a-Si<sub>3</sub>N<sub>4</sub> with NH<sub>2</sub> and NH surface densities of 4.3 and 4.3 nm⁻², band of the rock of NH2 bonded to Si (mixed with the wag of NH2 bonded to Hf and Si; the higher in wavenumber of 2 such; one mode per cell) at the reacting site after the step N-H* + HfCl4 → N-HfCl3* + HCl, cell covering 1.2 square nanometres
functional: PBEsol
remark: such values missed their lab check in r2SCAN+rVV10; one small patch, and a learned potential made the glass; the product may have lower forms
harmonic normal-mode frequency: 863 1/cm

water attack facilitated by H₃PO₄(aq) on the SiN_x model cluster SiF₃-NHSi(OH)₃ with rupture of the Si–N bond, plus 3 explicit H2O, etchant conc. 1 M, proceeding associatively
functional: r2SCAN-D4/SMD//B3LYP-D4
remark: this method missed its lab check; ωB97M-V's Si-N barriers are far below those from measured etch rates
activation free energy at 25 °C (largest rise from the reactants or any earlier minimum): 57.4 kJ mol⁻¹
log10 k (Eyring, per bond, k in s⁻¹, 25 °C, 1 M etchant): 2.7

rhombohedral LaAlO3 in R-3c, N on O's site next to Si on Al's site, in its lowest form at each charge
functional: r2SCAN
remark: rough, as the host's stress is far from linear; not checked against measurements
relaxation volume for q = +4, E<sub>F</sub> at the VBM: 15.2 Å³
V<sub>rel</sub> (q = +4, E<sub>F</sub> = CBM): 11.4 Å³
∂E^f/∂ε<sub>biax</sub>, (001) plane, tensile ε > 0, q = +4, E<sub>F</sub> = VBM: -276 meV/%
minimum ∂E<sub>form</sub>/∂ε over orientations, uniaxial tension along [100] with lateral relaxation, charge state +4, Fermi level at E<sub>v</sub>: -178 meV/%
strain coefficient of the formation energy (tension positive) for uniaxial loading along [100] with free lateral relaxation, most positive over orientations, charge +4, Fermi level at E<sub>V</sub>: 24 meV/%

Al diffusion along the Σ5 (001) twist grain boundary in fcc Ir
functional: r2SCAN
remark: this method missed its lab check
energy penalty for substitutional occupancy by Al relative to its most stable state there: 0.00 eV
energy of the Al–vacancy pair on the Ir lattice sites above the Al ground-state configuration there: 1.21 eV
ΔE of the Al interstitial or interstitialcy vs. the most stable Al configuration there: 1.86 eV